Si•(Si₂O) dangling bond near the SiO2/Si0.75Ge0.25(001) interface with the Si0.75Ge0.25 held to the Si in-plane lattice, 0.8 Å into the Si0.75Ge0.25 from interface 2
functional: TASK
remark: one site in one model; the same calculation in HSE06 failed its lab check on Si and SiC
thermodynamic charge transition level ε(+1/0) referenced to the Si0.75Ge0.25 valence band maximum: 0.11 eV